Calculated properties

At the a learned potential, on slabs that it relaxed and DFT didn't level, FeGaO3 (gallium iron oxide) in R-3 shows a Wulff-averaged surface energy from slabs optimized by a machine learning interatomic potential without DFT relaxation of 1.59 J/m², an area fraction of the dominant facet family in the Wulff shape (MLIP-relaxed slabs, no DFT relaxation) of 27 %, a flatness of the Wulff construction from slabs optimized with a machine-learned interatomic potential and not with DFT of 1.12, an elongation of the equilibrium crystal shape from slabs relaxed with a machine-learned potential rather than DFT of 1 and a Wulff shape sphericity (MLIP-relaxed slabs, no DFT relaxation) of 0.96.
At the r2SCAN+rVV10 level, the (1-10) surface of SiC2H4F4 in P-1 shows a specific surface energy of 0.06 J/m².
According to DFT (r2SCAN), a neutral Bi vacancy in NaBiS2 (sodium bismuth disulfide) in C2/c (Bi-rich) has a formation energy E_f of 3.26 eV.
At the DFT (r2SCAN) level, Ti5N6 in Cmmm shows a D_calc of 4.90 g/cc, a cohesive energy per atom of 6.41 eV per atom and a density of states at the Fermi energy of 0.323 per eV per atom.
At the r2SCAN+rVV10 level, Cl2InTl in Amm2 shows a B0 of 23 GPa.
According to DFT (r2SCAN), CaH10Rb2Si2Zn2 in P-1 has a shear elastic modulus of 8 GPa and a Young's modulus (Y) of 21 GPa.
According to r2SCAN+rVV10, N8P4PbSn in R3m has a D_calc of 4.82 g/cc, an energy above the lowest-energy combination of other phases of 5 meV/atom and a cohesive energy per atom of 4.74 eV per atom.
According to r2SCAN+rVV10, Pb8Tb18MnI18 in Cm has a volume of 35.1 Å^3/atom.
At the DFT (r2SCAN) level, half-Heusler BiCuMg shows a net spin moment of 0.00 Bohr magnetons per atom.
According to hybrid DFT (HSE06), InO6TeTl in Cmmm has a computed minimum direct band gap of 1.37 eV and a computed E_gap with SO coupling of 1.32 eV.
According to DFT (r2SCAN), B8Hf4PbTa2Tl in Imm2 has a ΔEf of -0.77 eV per atom.
According to hybrid DFT (HSE06), AlWO4 in C2/m has a computed bandgap of 2.35 eV.
At the DFT (r2SCAN) level, Ge3LaY3 in R3c shows a ΔEf of -0.98 eV per atom.
At the DFT (r2SCAN) level, Co5Pt6Si in P-3m1 shows a D_calc of 15.34 g/cc, an energy above the lowest-energy combination of other phases of 126 meV/atom, a cohesive energy per atom of 5.37 eV per atom and a density of states at the Fermi energy of 0.57 per eV per atom.
According to DFT (r2SCAN), Ga3Hf4N3Y2 in Cmcm has a volume of 16.4 Å^3/atom.
At the DFT (r2SCAN) level, a (110) slab of Ba3O11SrTeZr4 in P4/nmm (remark: may be polar) shows a specific surface energy of 1.04 J/m².
At the r2SCAN+rVV10 level, AgCs2NbS4 in Fddd shows a me* of 3.71 m_e.
At the r2SCAN+rVV10 level, Ga2Ge2KN2Th2 in R-3m shows a net spin moment of 0.00 Bohr magnetons per atom.
According to HSE06 with spin-orbit coupling where it matters, over all directions, Ca5Cd2O8Sr in Cmmm (carriers: electrons) has a me* of 0.36 m_e.
According to r2SCAN+rVV10, In2Se3Th in C2/m has a volume of 30.6 Å^3/atom.
According to DFT (r2SCAN), perovskite CaCrO3 has a volume of 10.4 Å^3/atom.
At the r2SCAN+U level, Mn15O16 in Cmmm shows a site magnetic moment (max.) of 4.24 μB, a magnetization of 0.10 T and an energy gain of the FM state over the most stable alternative spin configuration of -56 meV per magnetic atom.
According to DFT (r2SCAN), a H interstitial in BMg2 in P-3m1 (remark: in a cell of 18 atoms) has a binding energy of a single interstitial H atom of -0.13 eV and a V(host + one H atom) − V(host) of 3.4 Å3.
According to r2SCAN+rVV10, Sc5Se4Si in I4/m has a shear elastic modulus of 54 GPa and a Young's modulus (Y) of 133 GPa.